First-principles data

When triclinic C₂H₁₈CdN₂O₁₂S₂ (No. 2) (+0.8% (001) biaxial strain) is calculated with LDA, the computed band gap Eg is 4.8 eV.

We ran GGA-PBEsol on Sc6MoO12 (R-3) and found that its computed band gap Eg is 2.5 eV.

We ran sX-LDA on monoclinic Ba1 N3 Ru1 (No. 12) and found that its computed band gap Eg is 0.3 eV.

We ran HSE06 on monoclinic Mg1 S1 Se1 Zn1 (No. 6) and found that its computed band gap Eg is 3.1 eV.

When orthorhombic Ge2 Pt1 Ti1 (No. 26) (uniaxial [010] strain of +3%) is calculated with r²SCAN, the computed band gap Eg is 0.0 eV.

When rhombohedral Al1 B2 Ga2 P5 (No. 160) (R3m configuration, 14% heteroatomic pairs) is calculated with r²SCAN, the computed band gap Eg is 1.0 eV.

We ran evGW0@r2SCAN on rhombohedral Mg2 O6 Sc1 V1 (No. 146) and found that its computed band gap Eg is 4.8 eV.

Experiment gives unstrained In1 Pt3 (Cu3Au type, Pm-3m) a band gap of 0 eV (a metal, no gap). We ran r2SCAN+D3(BJ)-ATM+SOC on tetragonal In1 Pt3 (No. 139) (uniaxial [110] strain of +2.4%) and found that its computed band gap Eg is 0.0 eV.

We ran HSE12 on orthorhombic Au1 Cd3 Sr4 (No. 25) and found that its computed band gap Eg is 0.0 eV.

We ran HLE17 on BaCdNH (P63mc) and found that its computed band gap Eg is 1.7 eV.

When rhombohedral Al6 C3 N2 (No. 166) (P = 3 GPa) is calculated with GGA-PBEsol, the computed band gap Eg is 0.0 eV.

In the lab, Ba2 O1 Te1 (P4/nmm) shows an optical gap of 3.0 eV (approximate value). We ran GGA-PBEsol on tetragonal Ba2 O1 Te1 (No. 129) and found that its computed band gap Eg is 1.6 eV.